First-principles data

Calculations on the (110) surface of MoGeSi [I4mm] (4.6 Å film) with GGA-PBEsol yield a γ_surf of 2.1 J m-2. With GGA-PBEsol, we obtain for a (001)-oriented surface of B1 scandium nitride (8.9 Å film) a γ_surf of 1.4 J m-2. Calculations on a (110)-oriented surface of B1 barium sulfide (9.1 Å film) with PET-MAD-S 1.6 (machine-learned potential) yield a γ_surf of 0.7 J m-2. Calculations on a (11-20)-oriented surface of trigonal CdMnTe₂ [#156] (4.5 Å film) with GGA-PBE (remark: not the ground state; doubtful: it includes the strain energy of another functional's geometry) yield a γ_surf of 0.2 J m-2. Calculations on the (001) surface of rock-salt ZrN [Fm-3m] (6.8 Å film) with rev-vdW-DF2 yield a γ_surf of 1.8 J m-2. Calculations on the (11-20) surface of EuGe2-type CaSi2 [P-3m1] (11.6 Å film) with GGA-PBE yield a γ_surf of 0.8 J m-2. With r²SCAN, we obtain for a (001)-oriented surface of orthorhombic TiSe (titanium monoselenide) [#62] (6.2 Å film) (remark: doubtful: it includes the strain energy of another functional's geometry) a γ_surf of 0.9 J m-2. With MACE-MPA-0 (machine-learned potential), we obtain for a (0001)-oriented surface of alpha-gallium oxide [#167] (9.0 Å film) a γ_surf of 1.0 J m-2.